Calculations on CdSiCl6 (R-3) with PBEsol yield an εs of 12.1.

With PBEsol, we obtain for BaGeAs2O8 (C2/m) (-1% biaxial strain in the (001) plane) an εs of 11.6.

Calculations on CsCd2GaSe4 (I-42m) with r2SCAN (remark: doubtful) yield an εs of 12.0.

With PBEsol, we obtain for ordered Cs0.2Rb0.8F (C2/m) an εs of 7.7.

Calculations on NaSrAs (F-43m) with PBEsol yield an εs of 10.3.

With r2SCAN, we obtain for Li7TaO6 (R3) (-1.2% equibiaxial strain in (0001)) an εs of 12.0.

Calculations on FrTl2NbSe4 (I-42m) with r2SCAN yield an εs of 15.2.

Calculations on CdHgZn3S5 (R3m) with PBEsol (remark: doubtful) yield an εs of 11.3.

With PBEsol, we obtain for wurtzite MgSe (+2% biaxial strain parallel to (0001), zero out-of-plane strain) an εs of 7.7.

Calculations on B4PAs2Sb (Pmm2) with PBEsol (remark: doubtful) yield an εs of 10.7.

With PBEsol, we obtain for PbHfO3 (R3m) an εs of 49.2. In experiments on PbHfO3 (perovskite), the static permittivity is 100.

Calculations on La4Lu2O9 (P-3m1) with PBEsol yield an εs of 24.1.

With r2SCAN, we obtain for CsK2Br3 (Immm) (at 2 gigapascals) an εs of 4.7.

With r2SCAN, we obtain for ordered Mg0.6Zn0.4O (C2/m) an εs of 14.2.

Calculations on ordered MgAl1.5Ga0.5O4 (Cm) with PBEsol yield an εs of 16.7.

With r2SCAN, we obtain for Ba2SeH2 (P-3m1) (at 8 gigapascals) an εs of 8.7.